1. LaYLiAl intermetallic (P4mm, tetragonal): r²SCAN density of states within about 0.2 eV of the Fermi level 0.604 states/eV per atom, mean Fermi velocity 2.787 10⁵ m/s
2. HoCo3Cu2 intermetallic (P6/mmm, hexagonal): HSE06 density of states within about 0.2 eV of the Fermi level 0.230 states/eV per atom, spin polarisation near the Fermi level 23.82 %, largest spin moment on one atom 3.866 μB
3. Al2GaSb2As (I4mm, tetragonal): LDA density of states within about 0.2 eV of the Fermi level 0.519 states/eV per atom
4. TiMo3 intermetallic (Fm-3m, cubic): vdW-DF density of states within about 0.2 eV of the Fermi level 0.793 states/eV per atom, mean Fermi velocity 5.749 10⁵ m/s
5. Hf3NbC2Si2 (P3m1, trigonal), +4.5% uniaxial strain along [1-100], other dimensions held: PBEsol density of states within about 0.2 eV of the Fermi level 0.445 states/eV per atom, energy relative to the unstrained cell 22.28 meV/atom, uniaxial stress, positive in tension 10.99 GPa
6. A15 Ti3Sb, -1.6% biaxial strain in the (001) plane: revTPSS density of states within about 0.2 eV of the Fermi level 1.633 states/eV per atom
7. strontium tin arsenide Sr2SnAs2 (Immm, orthorhombic): BLYP density of states within about 0.2 eV of the Fermi level 0.346 states/eV per atom
8. PtRhNiAl3 (P4mm): LDA density of states within about 0.2 eV of the Fermi level 0.368 states/eV per atom
9. yttrium scandium arsenide YSc2As3 (I4/mmm, tetragonal), on the lattice of YSc2Sb3: PBEsol density of states within about 0.2 eV of the Fermi level 0.122 states/eV per atom, shear modulus (Hill average) 32.47 GPa, Young's modulus (Hill average) 73.71 GPa, elastic constant C11 80.63 GPa, elastic constant C12 6.76 GPa, elastic constant C13 15.23 GPa
10. Sc2Nb2Fe2SiGe3 (Cm, monoclinic), +1.5% biaxial strain in the (100) plane, other dimensions held: SG4 density of states within about 0.2 eV of the Fermi level 0.720 states/eV per atom
11. NbW2Mo4 (C2/m), -1.6% uniaxial strain along [001]: PBEsol density of states within about 0.2 eV of the Fermi level 0.489 states/eV per atom, uniaxial stress, positive in tension -5.288 GPa
12. Y2Pd3ZnSi4 (P-4m2), -1% biaxial strain in the (001) plane: HSE06 density of states within about 0.2 eV of the Fermi level 0.259 states/eV per atom, mean in-plane stress, positive in tension -0.662 GPa
13. Hf3FeCu intermetallic (Fmmm, orthorhombic): r²SCAN density of states within about 0.2 eV of the Fermi level 0.831 states/eV per atom
14. Nb5C4N (R-3m, rhombohedral): r²SCAN density of states within about 0.2 eV of the Fermi level 0.372 states/eV per atom
15. Sc3Pd intermetallic (Cmcm, orthorhombic), on the lattice of Sc3Ni: PBEsol density of states within about 0.2 eV of the Fermi level 1.473 states/eV per atom
16. Hg2GaBi5 intermetallic (Cm, monoclinic): PBEsol density of states within about 0.2 eV of the Fermi level 0.459 states/eV per atom
17. platinum iridium germanide PtIr2Ge4 (R-3m, rhombohedral): HSE06 density of states within about 0.2 eV of the Fermi level 0.292 states/eV per atom
18. NbSi2O6 (P-31m, trigonal), on the lattice of NbGe2O6: mBEEF density of states within about 0.2 eV of the Fermi level 0.702 states/eV per atom
19. simple hexagonal Si: SOGGA density of states within about 0.2 eV of the Fermi level 0.372 states/eV per atom, mean Fermi velocity 14.38 10⁵ m/s
20. ScAl2BP4 (Imm2, orthorhombic): LDA density of states within about 0.2 eV of the Fermi level 0.245 states/eV per atom
21. FeRhPt intermetallic (I4mm, tetragonal), +3.6% shear strain between [001] and [100]: r2SCAN+SOC (remark: not the ground state) density of states within about 0.2 eV of the Fermi level 0.949 states/eV per atom, largest spin moment on one atom 3.233 μB, largest orbital moment on one atom, in size 0.055 μB
22. molybdenum manganese iridium germanide MoMnIrGe (F-43m, cubic), -1% uniaxial strain along [001]: r²SCAN (remark: doubtful) density of states within about 0.2 eV of the Fermi level 0.312 states/eV per atom, mean Fermi velocity 3.224 10⁵ m/s, spin polarisation near the Fermi level 79.91 %, largest spin moment on one atom 3.254 μB, orbital moment of the most magnetic element 0.050 μB, energy relative to the unstrained cell 0.939 meV/atom
23. Ti6NiAl (Pm-3): LDA density of states within about 0.2 eV of the Fermi level 1.311 states/eV per atom
24. cesium copper fluoride CsCuF4 (P4/mmm, tetragonal): LDA density of states within about 0.2 eV of the Fermi level 0.238 states/eV per atom
25. IrRhSi2 (P21/m), +1% biaxial strain in the (010) plane: OFR2 (remark: doubtful: the average over energy may be far from the value at the Fermi level itself, and can even change the other way) density of states within about 0.2 eV of the Fermi level 0.325 states/eV per atom
26. Co2Pt2Cu3 (C2/m), -0.75% biaxial strain in the (001) plane: PBEsol density of states within about 0.2 eV of the Fermi level 0.991 states/eV per atom, spin polarisation near the Fermi level -59.86 %, largest spin moment on one atom 1.680 μB, energy relative to the unstrained cell 1.408 meV/atom, mean in-plane stress, positive in tension -2.412 GPa
27. Sc4RhCo3 intermetallic (P4/mmm, tetragonal): PBEsol+SOC (remark: doubtful: the average over energy may be far from the value at the Fermi level itself, and can even change the other way) density of states within about 0.2 eV of the Fermi level 0.475 states/eV per atom
28. Zr3Pd2PtIn3 intermetallic (P-62m, hexagonal): r²SCAN density of states within about 0.2 eV of the Fermi level 0.375 states/eV per atom
29. CdYPd5AsP (P4mm): PBEsol density of states within about 0.2 eV of the Fermi level 0.284 states/eV per atom
30. Hf2FeIr3 intermetallic (Cmmm, orthorhombic), +1.5% uniaxial strain along [001], other dimensions held: r²SCAN density of states within about 0.2 eV of the Fermi level 0.531 states/eV per atom, spin polarisation near the Fermi level -29.79 %, largest spin moment on one atom 2.676 μB
31. SrCuZnGe2 (I-4m2): HSE12 density of states within about 0.2 eV of the Fermi level 0.166 states/eV per atom, shear modulus (Hill average) 51.42 GPa, Young's modulus (Hill average) 123.6 GPa, elastic constant C11 138.7 GPa, elastic constant C12 25.72 GPa, elastic constant C13 39.56 GPa
32. zirconium cobalt nickel antimonide Zr2CoNiSb2 (P-4m2, tetragonal), on the lattice of Zr2CoNiBi2: r2SCAN+rVV10 density of states within about 0.2 eV of the Fermi level 0.455 states/eV per atom